1. columbium (Nb) in Im-3m, substitutional Ge on the Nb site at the 1/2⟨111⟩ screw dislocation, b = 1/2⟨111⟩, ξ ∥ ⟨111⟩, defect repeated periodically every 8.5 Å along the line: DFT-PBEsol distance from Ge to its nearest atom (at the core) 2.71 Å, Löwdin charge of Ge (at the core) -0.49 e, distance of its best site from the core's centre 3.3 Å, excess Voronoi volume of its best site in the clean core 0.8 %